First-principles data

## an O vacancy near the interface of amorphous ZrO2 on amorphous Al2O3, 2.0 Å into the amorphous Al2O3 from interface 2, at a site bonded to 3 Al + 1 Zr
r²SCAN results
remark: one site in one model; includes a wider rearrangement of the stack; not converged with the cell's size; a lower structure may be missing; the same calculation in HSE06 missed its lab check
trap energy E<sub>T</sub> − E<sub>V</sub> for the +2/0 transition, with respect to the a-ZrO<sub>2</sub> valence band: 3.28 eV